Simulation summary

amorphous InGaZnO4 (cooled at 3 K/ps), O atom (neighbours Zn at 1.92 Å (which has 4 O), Zn at 1.95 Å (5 O), In at 2.33 Å (5 O)), defect-free, quenched sample 2, 1 eV broadening, energy scale calibrated to ZnO's measured peak by LAK with a full core hole on r2SCAN geometries (remark: such values missed their lab check; a learned potential made the glass) -> O K-edge onset energy (σ = 0.25 Mb) 531.07 eV, centroid energy of the O K-edge absorption spectrum between 528 and 548 eV 538.47 eV, energy position of peak 1 of 3 in the O K-edge X-ray absorption near-edge structure 532.7 eV, O K-edge photoabsorption peak location (no. 2 of 3) 539.1 eV, photon energy at the 3rd of 3 O K-edge absorption maxima 543.8 eV
non-crystalline SiO$_{2}$ with 4.1 surface OH groups per square nanometer, reaction [C5H9O2]* + Hf(NMe2)4 → NMe2* + [C5H9O2]Hf(NMe2)3 (Hf(NMe2)4 = tetrakis(dimethylamido)hafnium) at a full inhibitor layer of pivalic acid (bound by tBuCOOH + OH* → C5H9O2* + H2O; 2.8 per nm²), supercell area of 1.45 nm² by r2SCAN+rVV10 (remark: not checked against measurements; an unconfirmed saddle; one patch of a glass that a learned potential made; the slab has a lower form) -> ΔE‡ relative to the separated reactants 0.79 eV, transition-state energy relative to the adsorbed state 1.52 eV
rhombohedral Zr$_{3}$Al$_{4}$C$_{6}$ (R-3m), after r2SCAN structural relaxation by r2SCAN+SOC + Boltzmann transport with a constant mean free path (remark: the same calculation in r2SCAN missed its lab check; may not be converged; so anisotropic that a polycrystal's value can lie far from the mean) -> n$_{H}$(295 K) from the magnitude of the mean Hall coefficient 0.637 ×10²² cm⁻³, Hall mobility per nm of mean free path at 295 K 2.59 cm²/Vs
CH$_{3}$CH$_{2}$OH* → CH$_{3}$CH$_{2}$O* + H* on Mo(110) already carrying 10.7 × 10¹⁴ F adatoms/cm², A = 1.12 nm² by harmonic transition-state theory on RPBE//rev-vdW-DF2 (remark: the layer has a lower arrangement that the search missed; the barrier may be too high, as the path starts above the reactants' lowest state) -> lg(k$_{fwd}$/s⁻¹) at 200 °C 5.0, lg(k$_{fwd}$/s⁻¹) at 300 °C 6.5, lg(k$_{fwd}$/s⁻¹) at 400 °C 7.5, log10 of the site-normalized backward rate constant in s⁻¹ at unit coverages, 300 °C -1.4
dissociative electron attachment to gas-phase Te(OH)$_{2}$ producing Te(OH)⁻ and OH by B2GP-PLYP-D3(BJ)//ωB97X-D3(BJ) (remark: not checked against measurements) -> thermodynamic energy threshold E$_{thr}$ at 0 K 1.07 eV
baddeleyite (ZrO$_{2}$), substitutional lanthanum impurity at the zirconium site (La$_{Zr}$), charge +1, spin 1, about C1 symmetry, nucleus: O with 2 Zr at 2.05 to 2.24 Å, 1 O at 2.29 Å and 1 La at 2.36 Å, with the most spin, mean of 2 alike by hybrid DFT (HSE06) (remark: a lower, rearranged state exists) -> oxygen-17 hyperfine interaction tensor eigenvalue closest to zero 9.71 MHz, intermediate-magnitude principal value of the ¹⁷O hyperfine tensor 10.1 MHz, ¹⁷O principal hyperfine coupling constant (largest in magnitude) -111 MHz, core spin-polarisation contribution to A$_{iso}$(¹⁷O) 34.6 MHz
amorphous Ga$_{2}$O$_{3}$ (a-Ga$_{2}$O$_{3}$), Ga atom (neighbours O at 1.88, 1.91, 1.95, 1.95 and 2.06 Å; nearest metal Ga at 2.87 Å; 3.17 Å from the defect) at interstitial H (charge 0; as unbonded H; nearest metals Ga at 2.6 Å, Ga at 2.9 Å, Ga at 2.9 Å, Ga at 2.9 Å and Ga at 3.0 Å) by LAK on r2SCAN geometries (remark: a learned potential made the glass; the structure isn't a minimum in HSE06; this form is never the stable one in HSE06) -> s-orbital spin population in the atom's PAW sphere -0.001 electrons, p-projected spin density integrated over the atomic PAW sphere -0.001 electrons, d contribution to the atomic spin moment inside the PAW sphere 0.000 electrons
wet-etch step in which HF in water breaks the Si-Ge bond of the SiGe cluster model SiH$_{2}$F-GeH$_{3}$, 3 additional explicit water molecules, 1 M etchant, associative mechanism by ωB97M-V/SMD//B3LYP-D4 (remark: this method missed its lab check) -> relative electronic energy of the product complex (separated reactants set to zero) -126.4 kJ mol⁻¹